Within r²SCAN+rVV10, the band of the C-C stretch of CH bonded to two C and Hf (the higher in wavenumber of 2 such; 2 modes per cell) at the reacting site before the step O-H* + O-Hf(C5H5)(NMe2)2* → (O)2Hf(C5H5)(NMe2)* + HNMe2 (earlier: HfCp(NMe2)3 binds at O-H and loses NMe2 as HNMe2) on OH-terminated amorphous SiO₂ (4.1 OH nm⁻²) (1.5 nm² cell) (remark: one small patch, and a learned potential made the glass) is found to have a bond length averaged over the stretching bonds of 1.416 Å, a Cartesian harmonic force constant k coupling the two atoms along their bond of 29.0 eV/Å² and a band composition (share of the assigned motion) of 72 %.

Within DFT (PBEsol), the band of the symmetric Ge-H stretch of GeH3 bonded to Si (one mode per cell) at the reacting site after the step GeH4(g) → GeH3* + H* (at the two atoms of one dimer (bare Si and bare Si)) on Si(001)-2×1 surface without adsorbates (2.4 nm² cell) (remark: the product may have lower forms) is found to have a bond length averaged over the stretching bonds of 1.536 Å.